Computed values

| Formula | Functional | Remark | Frequency per pathway of exchange descent at the step edge at 25 °C [s⁻¹] | Frequency per pathway of exchange descent at the step edge at 100 °C [s⁻¹] | Frequency per pathway of exchange descent at the step edge at 250 °C [s⁻¹] | Frequency per pathway of exchange descent at the step edge at 400 °C [s⁻¹] |
|---|---|---|---|---|---|---|
| individual Zr adatom at the Al(111) B-step with triangular microfacets | transition-state theory on RPBE with r²SCAN+rVV10's prefactor | the same calculation in r2SCAN+rVV10 missed its lab check on barriers; the adatom is metastable, as it's lower once it enters or rearranges the surface; the prefactor is assumed, and may be tenfold off; only a scale, as the barrier is under 3 kT | 1.5e+12 | 1.6e+12 | 1.7e+12 | 1.8e+12 |
| Mg monomer at an A step (square microfacet) on Zn(0001) | transition-state theory on RPBE with r²SCAN+rVV10's prefactor | the same calculation in r2SCAN+rVV10 missed its lab check on barriers; the prefactor is assumed, and may be tenfold off; only a scale, as the barrier is under 3 kT | 2.7e+12 | 2.8e+12 | 2.9e+12 | 3e+12 |